Simulation summary

According to r2SCAN meta-GGA, the V_{Pb}[0] defect (next to 6 S) in rhombohedral Pb7S6Se (R-3) (28-atom supercell, referenced to the pure elements) (remark: doubtful) has a defect formation energy of 2.20 eV.
According to GGA-PBEsol, the Sc_{Ta} defect in monoclinic Ta2SnO6 (C2/c) (1/8 substitution) has an energy of substitution of 1.06 eV.
At the r²SCAN+D3(BJ) level, the Sb_{Se} defect (site 1 of 3) in orthorhombic ordered InSe0.75S0.25 (Imm2) (1/12 substitution) shows an energy of substitution of 2.29 eV.
At the GGA-PBEsol level, Si substituting for Al in Hf2PdAl3 (P63/mmc) (1 in 18) shows a D(E) averaged from about 0.4 eV below to about 0.4 eV above E_F of 0.771 states/eV per atom.
According to r2SCAN meta-GGA, tetragonal Mn2FeAl3 (P4/mmm) has a magnetic moment of 0.76 Bohr magnetons per atom.
At the GGA-PBEsol level, a (100)-oriented tetragonal NpOSe surface (P4/nmm) (7.6 Å thin film) shows a surface formation energy of 1.02 J m-2.
At the GGA-PBEsol level, cubic PuZn2 (Fd-3m) shows an a of 7.536 Å. Measurements on it find a = 7.747 Å (Cu2Mg type, Zn-rich limit).
According to TPSS, Zn substituting for Si in 2H-SiC (P63mc) (1 in 18) has a computed widest DOS gap near the Fermi level E_F of 2.152 eV and a computed energy gap between occupied and unoccupied states of 0.000 eV. When undoped SiC (2H, P63mc) is measured, the band gap is 3.3 eV (298 K, indirect, approximate).
At the EAM (force field) level, tetragonal Ti5CuNi2 (I4/mmm) shows a compression modulus of 116 GPa.
According to HISS, beta-molybdenum diboride has a D(E) averaged from about 0.4 eV below to about 0.4 eV above E_F of 0.243 states/eV per atom.
According to GGA-PBEsol, Ti6SnPb (F4132) has a formation energy per atom of -0.25 eV atom⁻¹.
At the rev-vdW-DF2 level, an isolated sheet of monoclinic HfPtSe3Te (C2/m) (layer count 1) (remark: doubtful) shows an E_vac − E_F of 4.98 eV.
According to r2SCAN meta-GGA, a (100)-oriented tetragonal Ti2VGe2 surface (P4/mbm) (9.8 Å thin film) has a surface formation energy of 2.18 J m-2.
At the r2SCAN meta-GGA level, orthorhombic AgCu6Ge (Amm2) shows an a of 4.264 Å, a b of 5.239 Å, a length of lattice vector c of 9.068 Å, a D_calc of 9.210 g/cm3, an average nearest-neighbour interatomic distance of 2.574 Å and an average distance between Ag and its 12 nearest neighbours of 2.632 Å.
At the optB88-vdW level, a (110)-oriented cubic MgIr2In surface (Fm-3m) (11.1 Å thin film) (remark: doubtful) shows a D(E) averaged from about 0.2 eV below to about 0.2 eV above E_F of 0.493 states/eV per atom.
According to optB86b-vdW, the Hf_{Zr} defect (8-fold site) in hexagonal ZrNiCuAl (P-6m2) (1/8 substitution) has a D(E) averaged from about 0.4 eV below to about 0.4 eV above E_F of 0.588 states/eV per atom.
At the GGA-PBEsol level, a (100)-oriented orthorhombic ScAgGa surface (Immm) (4.5 Å thin film) shows a D(E) averaged from about 0.2 eV below to about 0.2 eV above E_F of 1.011 states/eV per atom.
According to GGA-PBEsol, a (110)-oriented tetragonal AuSnSb2 surface (I-42d) (9.0 Å thin film) has a surface formation energy of 0.42 J m-2.
According to vdW-DF3-opt2, a (010)-oriented monoclinic YBiO4 surface (C2/c) (11.0 Å thin film) has a computed smallest valence-to-conduction band gap at the same k-point of 1.284 eV.
At the r2SCAN meta-GGA level, orthorhombic Ti2Cr2AlGa11 (Fmm2) (remark: doubtful: it includes the strain energy of another functional's geometry) shows a mixing energy relative to TiCrAl6 and TiCrGa6 in the P4/mmm structure of -5.391 meV/atom.
At the HISS level, a (100)-oriented orthorhombic La3Cu surface (Pnma) (10.5 Å thin film) (remark: doubtful: it includes the strain energy of another functional's geometry) shows a surface formation energy of 0.81 J m-2.
At the HISS level, the (100) surface of Cs2MoOBr5 (I4mm) (11.2 Å film) shows an E_vac − E_CBM of 4.14 eV.
According to PET-OMat-S (machine-learned potential), the (11-20) surface of Ti2Ni3Cu (P-3m1) (8.3 Å film) has a surface formation energy of 1.79 J m-2.
According to GGA-PBEsol, a (10-11)-oriented rhombohedral Pt2NiIn4 surface (R-3m) (3.6 Å thin film) has a surface formation energy of 0.87 J m-2.
According to HSE06 hybrid DFT, the Mn_{Ge} defect in spinel nickel orthogermanate (1/8 substitution) (remark: doubtful) has a computed widest DOS gap near the Fermi level E_F of 2.223 eV, a computed energy gap between occupied and unoccupied states of 1.524 eV, a M_tot per cell of 29 Bohr magnetons and a maximum site-projected spin moment of 2.932 Bohr magnetons.
At the HSE06 hybrid DFT level, AgAl5 (P3m1) shows a D(E) averaged from about 0.4 eV below to about 0.4 eV above E_F of 0.324 states/eV per atom.
At the optB86b-vdW level, tetragonal BPSe4 (I-4) (remark: doubtful: it includes the strain energy of another functional's geometry) shows a formation energy per atom of -0.06 eV atom⁻¹.
According to HSE06 hybrid DFT, hexagonal Mg3Y3PdAgAl (P-6) has a computed energy band gap of 0.00 eV.
According to HSE06 hybrid DFT, a (010)-oriented monoclinic Ta4CN surface (C2/m) (4.6 Å thin film) has a D(E) averaged from about 0.2 eV below to about 0.2 eV above E_F of 0.430 states/eV per atom.
At the r²SCAN+rVV10+SOC level, Y substituting for Lu in LuAuAl (P31m) (1 in 9) shows a D(E) averaged from about 0.4 eV below to about 0.4 eV above E_F of 0.445 states/eV per atom.
According to HSE03, an isolated sheet of trigonal zirconium(I) chloride (P-3m1) (3L) has a D(E) averaged from about 0.2 eV below to about 0.2 eV above E_F of 0.510 states/eV per atom.
At the PET-OMat-S (machine-learned potential) level, Co2Pd2Ni3 (Imm2) shows a V/N of 12.2 Å3/atom.